Computed values

| Crystal | Symmetry | System | observed | Theory | Remark | Result |
|---|---|---|---|---|---|---|
| Ti₂VIr₂CoAl₂ | P4̄m2 | ordered P4̄m2 structure with 33% unlike-atom pairs | - | DFT (PBEsol) | - | N(E) within ~0.4 eV of EF 0.566 states/eV per atom; spin polarization P close to the Fermi level -40.98 %; maximum spin magnetic moment on a single atom 1.502 μ_B; energy relative to the P4̄m2 ordering with 100% unlike pairs 66.21 meV per atom |
| Ga₅N₄P | I4̄m2 | +0.5% equibiaxial strain in (001) | - | SG4 | - | N(E) within ~0.2 eV of EF 0.049 states/eV per atom; strain energy per atom 0.316 meV per atom; average in-plane stress (σxx + σyy)/2 (tensile > 0) 0.946 GPa |
| YGaSnSi | P4/mmm | - | - | r2SCAN+D3(BJ)-ATM | - | average volume per atom 20.8 A^3/atom |
| ordered Ba₀.₅Ca₀.₅Se₀.₅Te₀.₅ | Cm | - | - | hybrid DFT (HSE06) | - | density ρ 4.624 g/cm3; average nearest-neighbor distance 3.166 angstrom; lattice parameter along the a axis 15.94 angstrom; unit-cell edge length b 9.189 angstrom; unit cell dimension c 9.223 angstrom; β (conventional cell) 125.3 deg |
| K₂MoF₆ | P3̄m1 | - | - | HSE12s | doubtful: the cells may be in different spin or electronic states, so their differences needn't come from the stated change | maximum spin magnetic moment on a single atom 1.756 μ_B |
| C₆H₄BrNO | P2₁ | P = 2 GPa | - | r2SCAN+D4 | - | effective mass of electrons 4.86 m_0 |
| CoNi₄Au₃ | Cmmm | - | - | hybrid DFT (HSE06) | doubtful: the cell isn't fully relaxed | average volume per atom 14.3 A^3/atom |
| BaBi2Ta2O9 | I4/mmm | - | - | SCAN | - | 50th-percentile optical transition energy 6.692 eV |
| CSn₄ | I4₁/amd | - | - | hybrid DFT (HSE06) | doubtful | N(E) within ~0.2 eV of EF 0.158 states/eV per atom |
| BaAsP₂ | P1̄ | - | - | PET-OMAD-S (machine-learned potential) | - | average volume per atom 25.0 A^3/atom |
| CuFe₃Ni₃ | R3m | - | - | SevenNet-0 (machine-learned potential) | - | softest optical mode frequency at q = 0 (negative if unstable) 31.56 cm^-1 |
| PdPt₆Ni₅ | Immm | - | - | EAM (force field) | - | Hill-averaged shear modulus GH 58.26 GPa; E_VRH 160.9 GPa; νH 0.381; polycrystalline longitudinal sound velocity 4.256 km/s; transverse sound velocity vt of the polycrystalline aggregate 1.869 km/s; Debye temperature from elastic constants 267.0 K |
| Rb₂GeBr₂I₂ | I4/mmm | - | - | hybrid DFT (HSE06) | - | enthalpy of formation -1.28 eV atom⁻¹ |
| Mg₂Ni₃Si Laves phase | - | - | - | DFT-LDA | - | N(E) within ~0.2 eV of EF 0.387 states/eV per atom |
| ordered ZnSiAs₀.₅PSb₀.₅ | P1 | - | - | PET-MAD-S 1.6 (machine-learned potential) | without LO-TO splitting | highest phonon wavenumber at q = 0 (without LO–TO splitting) 449 cm^-1 |
| Ag₂SnSe₂Te | Cmc2₁ | P = 1 GPa | - | hybrid DFT (HSE06) | - | d_max from Ag to its first coordination shell 2.812 angstrom; relative change in volume ΔV/V0 -2.262 % |
| Mo2Ta2S5Te3 | P3m1 | - | - | r2SCAN+rVV10 | doubtful: the run may have ended in a false, metastable or unconverged electronic or spin state | N(E) within ~0.4 eV of EF 0.363 states/eV per atom; spin polarization P close to the Fermi level -5.03 % |
| zinc(II) iodide | R3̄m | - | ZnI2 (I41/acd): band gap = 4.75 eV | GW (G0W0@r2SCAN) | - | calculated minimum direct band gap 3.476 eV |
| dihafnium silicide | P6̄2m | - | Hf2Si (I4/mcm): formation enthalpy = -190 kJ/mol (298 K) | RPA@r2SCAN | - | enthalpy of formation -0.63 eV atom⁻¹ |
| Na2CdSnSe4 | I-4 | - | - | DFT (r2SCAN) | doubtful: it includes the strain energy of another functional's geometry | enthalpy of formation -0.89 eV atom⁻¹ |
| ordered GaTe₀.₅Se₀.₂₅S₀.₂₅ | R3m | - | - | TASK | - | hole effective mass (harmonic mean over directions) 0.400 m_0 |
| NpH3 | P-3m1 | - | - | DFT (PBEsol) | - | average volume per atom 9.2 A^3/atom |
| MgZrRuRh | P-42m | - | - | DFT-LDA | doubtful: it includes the strain energy of another functional's geometry | enthalpy of formation -0.53 eV atom⁻¹ |
| C₆H₆IP | P2₁/m | uniaxial [010] strain of -0.8% | - | r2SCAN+rVV10 | - | calculated band gap 2.91 eV |
| chalcopyrite copper thiogallate | I4̄2d | -2.4% equibiaxial strain in (110) | unstrained CuGaS2 (I-42d): band gap = 2.53 eV | B1WC | - | calculated band gap 2.15 eV |
| CuAu-type NiPt | - | +1.5% [001]/[100] shear strain | unstrained Pt0.5Ni0.5 (alloy, disordered fcc, Fm-3m): band gap = 0 eV (a metal, no gap) | v2-sregTM | - | calculated band gap 0.00 eV |
| KAlTe₂ | Cccm | - | - | DFT (r2SCAN) | - | enthalpy of formation -0.91 eV atom⁻¹ |
| LiCaLuF₆ | P3 | - | - | hybrid DFT (HSE06) | - | calculated minimum direct band gap 10.26 eV |
| C6H2I4 | P21/c | - | - | rVV10 | without LO-TO splitting | highest phonon wavenumber at q = 0 (without LO–TO splitting) 3090 cm^-1 |
| Lu₃ScSb₄ | Pm3̄m | - | - | DFT-LDA | - | reflectance (589 nm) 44.16 %; n at 589 nm 3.603; n at 193 nm 1.550; absorption index k at 193 nm 2.017 |
| krypton | Im3̄m | - | - | HSE06+D3 | doubtful | hole effective mass (harmonic mean over directions) 2.970 m_0 |
| Pb₂ScBiO₆ | R3̄ | uniaxial [0001] strain of -0.75% | - | hybrid DFT (HSE06) | - | lattice parameter along the a axis 5.860 angstrom; unit cell dimension c 14.15 angstrom; density ρ 9.050 g/cm3; average nearest-neighbor distance 2.181 angstrom; shortest Sc nearest-neighbour distance 2.110 angstrom; d_max from Sc to its first coordination shell 2.110 angstrom |